Computed values

formula & system & theory & remark & TS energy vs. gas-phase reactant [eV] \\
\hline
CH$_3$CH$_2$I* → CH$_2$CH$_2$I* + H* on Mo(110) precovered with 2.9 (CH$_3$)$_3$CN/nm² & in-plane cell area 1.75 nm² & RPBE//rev-vdW-DF2 & the barrier may be too high, as the path starts above the reactants' lowest state; the path may rise further; any barrier to entering the layer is left out; only an estimate, as no saddle converged; further bonds break past the saddle & 1.69 \\
reaction Ru(cymene)(tmm)* → Ru(tmm)* + cymene* on Ru(0001) precovered with 7.5 O per nm² & 1.59 nm² cell, cymene: p-cymene, tmm: trimethylenemethane & optB88-vdW//rev-vdW-DF2 & the same calculation in rev-vdW-DF2 missed its lab check on clean surfaces' barriers; the path may rise further; any barrier to entering the layer is left out; only an estimate, as no saddle converged & -0.10 \\
the reaction RuF5* → RuF4* + F* on Al-terminated RuAl(100) precovered with 14.9 H per nm² & 1.07 nm² cell & optB88-vdW//rev-vdW-DF2 & the same calculation in rev-vdW-DF2 missed its lab check on clean surfaces' barriers; the layer rearranges into a higher form than its reference, and a lower one may exist; any barrier to entering the layer is left out & -8.64 \\
H transfer from adsorbed CH$_3$CH(CH$_3$)OH to the surface, leaving adsorbed CH$_3$C(CH$_3$)OH, on Rh(111) already bearing 1.9 MeCp ligands per square nanometer & in-plane cell area 1.57 nm² & r2SCAN+rVV10//rev-vdW-DF2 & the same calculation in rev-vdW-DF2 missed its lab check on clean surfaces' barriers; any barrier to entering the layer is left out; the slab's lower magnetic state isn't used & -0.06 \\